Calculated properties

When the gas-phase ion-pair formation e⁻ + W(C2Me2)(CO)5 → W(C2Me2)(CO)4⁻ + CO⁺ + e⁻ (C2Me2: 2-butyne) is calculated with ωB97M-V//ωB97X-D3(BJ) (remark: not checked against measurements), the thermochemical threshold at 0 K is 14.04 eV.

We ran r2SCAN-D4//ωB97X-D3(BJ) on the gas-phase ion-pair formation e⁻ + CoCp(CO)(OH2) → CoCp(OH2)⁻ (rearranged) + CO⁺ + e⁻ (remark: not checked against measurements; a ground state's spin is unsure) and found that its thermochemical threshold at 0 K is 14.04 eV.

We ran CCSD(T)//ωB97X-D3(BJ) on the gas-phase dissociative ionization e⁻ + BMe2(SiMe3) → BMe(SiMe3)⁺ + CH3 + 2 e⁻ (remark: not checked against measurements) and found that its thermochemical threshold at 0 K is 10.20 eV.

We ran ωB97M-V//ωB97X-D3(BJ) on the gas-phase dissociative ionization e⁻ + NbF4(OiPr) → NbF4 + OiPr⁺ (rearranged) + 2 e⁻ (remark: not checked against measurements) and found that its thermochemical threshold at 0 K is 9.52 eV.

We ran B2GP-PLYP-D3(BJ)//ωB97X-D3(BJ) on the gas-phase ion-pair formation e⁻ + AsH2(NMe2) → AsH2⁻ + NMe2⁺ (rearranged) + e⁻ (remark: not checked against measurements) and found that its thermochemical threshold at 0 K is 6.89 eV.

When the gas-phase dissociative ionization e⁻ + MnCp(CO)(N2) → Mn(CO)(N2)⁺ + Cp + 2 e⁻ is calculated with PBE0-D3(BJ)//ωB97X-D3(BJ) (remark: not checked against measurements; a ground state's spin is unsure), the thermochemical threshold at 0 K is 9.64 eV.

We ran ωB97M-V//ωB97X-D3(BJ) on the gas-phase ion-pair formation e⁻ + AsMe2(OtBu) → AsMe(OtBu)⁺ + CH3⁻ + e⁻ (remark: not checked against measurements) and found that its thermochemical threshold at 0 K is 9.61 eV.

When the gas-phase dissociative ionization e⁻ + TeMe(OtBu) → Te(OtBu) + CH3⁺ + 2 e⁻ is calculated with r2SCAN-D4//ωB97X-D3(BJ) (remark: not checked against measurements), the thermochemical threshold at 0 K is 12.18 eV.

We ran ωB97M-V//ωB97X-D3(BJ) on the gas-phase dissociative electron attachment e⁻ + SbMe2(OiPr) → SbMe(OiPr)⁻ + CH3 (remark: not checked against measurements) and found that its thermochemical threshold at 0 K is 1.49 eV.

We ran PBE0-D3(BJ)//ωB97X-D3(BJ) on loss of the neutral Me-amd ligand on electron-impact ionization of Mg(OH)(Me-amd) vapor, giving Mg(OH)⁺ and 2 e⁻ (Me-amd: N,N'-dimethylacetamidinato) (remark: not checked against measurements) and found that its thermochemical threshold at 0 K is 11.67 eV.

We ran CCSD(T)//ωB97X-D3(BJ) on the dissociative attachment of a free electron to TiCl4(OH2) (gas phase, products TiCl3(OH2)⁻ and Cl) (remark: not checked against measurements; a large triples correction) and found that its thermochemical threshold at 0 K is 1.74 eV.

We ran PBE0-D3(BJ)//ωB97X-D3(BJ) on the gas-phase dissociative electron attachment e⁻ + SeCl(OtBu) → SeCl + OtBu⁻ (remark: not checked against measurements) and found that its thermochemical threshold at 0 K is 0.64 eV.

We ran r2SCAN-D4//ωB97X-D3(BJ) on the gas-phase ion-pair formation e⁻ + ScPhCl2 → ScPhCl⁺ + Cl⁻ + e⁻ (remark: not checked against measurements) and found that its thermochemical threshold at 0 K is 7.75 eV.

We ran CCSD(T)//ωB97X-D3(BJ) on the gas-phase dissociative electron attachment e⁻ + Ir(allyl)(CO)2 → Ir(allyl)(CO)⁻ + CO (remark: not checked against measurements) and found that its thermochemical threshold at 0 K is 1.18 eV.

When the gas-phase dissociative ionization e⁻ + TeMePh → TePh⁺ + CH3 + 2 e⁻ is calculated with ωB97M-V//ωB97X-D3(BJ) (remark: not checked against measurements), the thermochemical threshold at 0 K is 10.09 eV.

We ran CCSD(T)//ωB97X-D3(BJ) on the gas-phase dissociative ionization e⁻ + nacnac → CH3NCCHC(CH3)NCH3⁺ + CH3 + 2 e⁻ (parent molecule: the neutral radical of the N,N'-dimethyl-2,4-pentanediiminato ligand) (remark: not checked against measurements) and found that its thermochemical threshold at 0 K is 9.03 eV.

We ran ωB97M-V//ωB97X-D3(BJ) on the gas-phase ion-pair formation e⁻ + YCl2(NEt2) → YCl(NEt2)⁺ (rearranged) + Cl⁻ + e⁻ (remark: not checked against measurements) and found that its thermochemical threshold at 0 K is 7.31 eV.

We ran CCSD(T)//ωB97X-D3(BJ) on the gas-phase dissociative ionization e⁻ + GeMe(OMe)2 → GeMe(OMe)⁺ + OCH3 + 2 e⁻ (remark: not checked against measurements) and found that its thermochemical threshold at 0 K is 10.51 eV.

When the gas-phase dissociative electron attachment e⁻ + MgCp(SiH3) → MgCp⁻ + SiH3 is calculated with CCSD(T)//ωB97X-D3(BJ) (remark: not checked against measurements), the thermochemical threshold at 0 K is 1.70 eV.

When the gas-phase ion-pair formation e⁻ + InMe2(iPr-amd) → InMe2⁺ + iPr-amd⁻ + e⁻ (iPr-amd: N,N'-diisopropylacetamidinato) is calculated with PBE0-D3(BJ)//ωB97X-D3(BJ) (remark: not checked against measurements), the thermochemical threshold at 0 K is 7.64 eV.

We ran PBE0-D3(BJ)//ωB97X-D3(BJ) on the gas-phase dissociative electron attachment e⁻ + PMe2(OiPr) → PMe2⁻ + OiPr (remark: not checked against measurements) and found that its thermochemical threshold at 0 K is 2.99 eV.

We ran CCSD(T)//ωB97X-D3(BJ) on the reaction Ge(GeH3)Cl3(g) + e⁻ → Ge(GeH3)Cl2(g) + Cl⁻(g) (remark: not checked against measurements) and found that its thermochemical threshold at 0 K is 0.37 eV.

We ran B2GP-PLYP-D3(BJ)//ωB97X-D3(BJ) on the gas-phase dissociative ionization e⁻ + Ge(OH)(iPr-amd) → Ge(OH)⁺ + iPr-amd + 2 e⁻ (iPr-amd: N,N'-diisopropylacetamidinato) (remark: not checked against measurements) and found that its thermochemical threshold at 0 K is 10.74 eV.

When the gas-phase dissociative electron attachment e⁻ + Co(MeCp)(C4H6) → Co(C4H6)⁻ + MeCp (ligand: butadiene) is calculated with PBE0-D3(BJ)//ωB97X-D3(BJ) (remark: not checked against measurements; the double hybrid and the other functionals disagree; a ground state's spin is unsure), the thermochemical threshold at 0 K is 3.17 eV.

When gas-phase electron-impact dissociative ionization of NbCl5·py to NbCl4·py⁺ + a neutral Cl atom, with 2 electrons outgoing (py: pyridine) is calculated with B2GP-PLYP-D3(BJ)//ωB97X-D3(BJ) (remark: not checked against measurements), the thermochemical threshold at 0 K is 10.00 eV.

We ran r2SCAN-D4//ωB97X-D3(BJ) on the gas-phase dissociative ionization e⁻ + SeH(OSiMe3) → Se(OSiMe3)⁺ + H + 2 e⁻ (remark: not checked against measurements) and found that its thermochemical threshold at 0 K is 10.82 eV.

When the gas-phase dissociative electron attachment e⁻ + PMe2(NiPr2) → PMe(NiPr2) + CH3⁻ is calculated with r2SCAN-D4//ωB97X-D3(BJ) (remark: not checked against measurements), the thermochemical threshold at 0 K is 2.84 eV.

We ran CCSD(T)//ωB97X-D3(BJ) on the gas-phase dissociative ionization e⁻ + InCl2(SMe) → InCl2 + SMe⁺ (rearranged) + 2 e⁻ (remark: not checked against measurements) and found that its thermochemical threshold at 0 K is 10.71 eV.

When the gas-phase dissociative ionization e⁻ + P(SiMe3)Cl2 → PCl2 + SiMe3⁺ + 2 e⁻ is calculated with PBE0-D3(BJ)//ωB97X-D3(BJ) (remark: not checked against measurements), the thermochemical threshold at 0 K is 9.04 eV.

We ran ωB97M-V//ωB97X-D3(BJ) on the reaction Cr(CO)5(N2)(g) + e⁻ → Cr(CO)5⁻(g) + N2(g) (remark: not checked against measurements) and found that its thermochemical threshold at 0 K is -1.09 eV.

When the gas-phase dissociative ionization e⁻ + Ni(NMe2) → Ni + NMe2⁺ (rearranged) + 2 e⁻ is calculated with r2SCAN-D4//ωB97X-D3(BJ) (remark: not checked against measurements; the double hybrid and the other functionals disagree; an electronic state is unsure), the thermochemical threshold at 0 K is 8.34 eV.

When the gas-phase ion-pair formation e⁻ + Si(GeH3)(NMe2)3 → Si(GeH3)(NMe2)2⁻ + NMe2⁺ (rearranged) + e⁻ is calculated with r2SCAN-D4//ωB97X-D3(BJ) (remark: not checked against measurements), the thermochemical threshold at 0 K is 8.37 eV.